When sodium plutonium oxide (Na$_{2}$PuO$_{3}$) (#15) is calculated with r2SCAN+U, the nearest neighbours (Pu–O) is 2.23 Å and the nearest neighbours (Na–O) is 2.38 Å.
When YCo$_{2}$CmO$_{6}$ (#26) is calculated with r2SCAN+U, the nearest neighbours (Co–O) is 1.91 Å, the nearest neighbours (Y–O) is 2.26 Å and the nearest neighbours (Cm–O) is 2.30 Å.